Simulation summary

| crystal | space group | functional | remark | Debye-averaged speed of sound [km s⁻¹] | longitudinal sound velocity along the fastest direction [km s⁻¹] | slowest speed of sound in any crystal direction [km s⁻¹] | acoustic impedance Z (polycrystal) [MRayl] | Cahill's glass limit of the phonon thermal conductivity at 300 K [W/m-K] |
|---|---|---|---|---|---|---|---|---|
| RuSi3Ti4 | I4/mcm, tetragonal | r2SCAN | metallic, and in good metals electrons carry most of the heat | 5.43 | 8.53 | 4.41 | 43.1 | 1.29 |
| Ir2Si2U | I4/mmm, tetragonal | r2SCAN | metallic, and in good metals electrons carry most of the heat | 3.27 | 5.31 | 2.66 | 68.7 | 0.85 |
| L21 AlCu2Mn | - | PBEsol | metallic, and in good metals electrons carry most of the heat | 2.74 | 6.57 | 1.29 | 38.3 | 0.99 |
| Ag2KS4V | I-42m, tetragonal | r2SCAN+rVV10 | - | 1.91 | 4.68 | 1.38 | 15.2 | 0.48 |
| Ce3Np2O10 | R-3m | r2SCAN | - | 3.19 | 6.55 | 2.37 | 51.1 | 1.00 |
| CsZn2(BO3)F2 | R32 | r2SCAN+rVV10 | - | 1.79 | 5.64 | 1.27 | 14.4 | 0.62 |
| AgScTe6Ti2 | P-31m, trigonal | r2SCAN | metallic, and in good metals electrons carry most of the heat | 1.91 | 3.64 | 1.43 | 19.5 | 0.39 |
| Mg3SiTe | P4/nmm, tetragonal | r2SCAN | - | 2.42 | 5.45 | 1.81 | 11.2 | 0.53 |
| CaAl2Si2-type As2BaCd2 | - | r2SCAN+rVV10 | - | 2.44 | 4.08 | 1.96 | 24.1 | 0.49 |
| ordered Na0.5Li0.5SbO2 | P-1, triclinic | r2SCAN | - | 2.10 | 3.47 | 1.70 | 13.0 | 0.57 |
| KZr3Te6 | R-3 | r2SCAN | metallic, and in good metals electrons carry most of the heat | 1.58 | 3.58 | 1.05 | 12.7 | 0.28 |
| AgNO3 | P21/m | r2SCAN | - | 1.09 | 3.86 | 0.31 | 12.4 | 0.50 |